When SrCuO2 (P6/mmm, No. 191) is calculated with r²SCAN, the ρ is 4.75 g cm⁻³, the ΔE vs. competing phases is 324 meV per atom, the cohesive energy E_c is 4.46 eV/atom and the electronic DOS g(E_F) is 0.07 per eV per atom. In the lab, SrCuO2 (Cmcm) shows a density of 5.32 g/cm³ (single crystal, X-ray density).